Calculated properties

r²SCAN+rVV10 predicts that C4H4N2 (space group P21/c) has a C46 of 1.4 GPa.

r2SCAN predicts that Ir5Pt (space group P4/mmm) has an electronic density of states N(E$_F$) with SO coupling of 1.02 per eV per atom and an atomisation energy per atom including spin-orbit effects of 6.16 eV per atom.

r²SCAN+rVV10 predicts that Rb$_2$MgBr$_4$ (space group P2$_1$/m, #11) has a convex hull distance ΔE$_{hull}$ of 23 meV/atom, a cohesive energy (E$_{coh}$) of 3.21 eV per atom and a density of 3.44 g cm⁻³.

r2SCAN gives LiHoS$_2$ (space group R-3m, #166) an EFG tensor eigenvalue V$_{zz}$ for Li of 0.022 ×10²¹ V/m², a η of the EFG at Li of 0.00, a magnitude of the Li quadrupole coupling constant of 0.021 MHz, a frequency of the uppermost Li NQR line of 0.010 MHz, an EFG tensor eigenvalue V$_{zz}$ for S of -0.27 ×10²¹ V/m² and a η of the EFG at S of 0.00.

r2SCAN gives La5Al3 (space group I4/mcm) a shear modulus of 17.6 GPa, a Young's modulus of 45.8 GPa, a Poisson coefficient of 0.30, a density of 5.29 g cm⁻³, a modulus of hydrostatic compression of 38.3 GPa and an elastic anisotropy index Aᵁ of 0.62.

r2SCAN predicts that RbNaSnF$_6$ (space group Pbcn, #60) has an n-type DOS effective mass of 0.68 m_0, an effective density of states at the conduction band edge at 300 K of 1.4e+19 cm^-3, a CB1–CB2 separation of 0.50 eV, an effective mass of holes of 41 m_0, a hole DOS effective mass of 18 m_0 and a N$_v$ at 300 K of 1.9e+21 cm^-3.

r2SCAN gives RbKPb$_2$F$_6$ (space group Amm2, #38) an effective electron mass in the c direction of 0.54 m_0, an electron effective mass along b of 0.58 m_0 and an electron effective mass along [100] of 1.2 m_0.

r²SCAN+rVV10 predicts that Y$_2$PtTe (space group R-3m, #166) has a nearest-neighbour bond length d(Y–Pt) of 2.84 Å and a nearest-neighbour bond length d(Y–Te) of 3.17 Å.